rutile VO2 (P42/mnm)
functional: r²SCAN
a: 4.544 angstrom
lattice constant c: 2.836 angstrom
observed: a = 4.53, c = 2.869 Å (rutile, high-temperature tetragonal phase)

orthorhombic PtSi (Pnma), (010) surface, 7.2 Å film
functional: GGA-PBEsol
remark: doubtful
density of states at the Fermi level: 0.335 states/eV per atom